Computed values

formula & case & theory & remark & result \\
\hline
(101) surface of α-cristobalite SiO$_2$ with 4.9 Q³ silanols/nm² & band of the bend of OH bonded to Si (the lower in wavenumber of 2 such; one mode per cell) at the reacting site after the step O-HfCl3* + H2O → O-HfCl2(OH)* + HCl (earlier: HfCl4 binds at O-H and loses Cl as HCl), computational cell 1.6 nm² in area & r2SCAN+rVV10 & such values missed their lab check in r2SCAN+rVV10; the product may have lower forms; less sure, as it couples to atoms that were held & harmonic wavenumber 876 cm-1; harmonic wavenumber with D in place of H 642 cm-1 \\
elemental silicon & N$_\text{Si}$-O$_\text{i}$ pair, charge -1, C1 symmetry, local vibrational mode: the 3rd highest of 4 & HSE06 at r2SCAN's lattice & - & harmonic wavenumber (64-site cell, one k-point) 711 cm-1 \\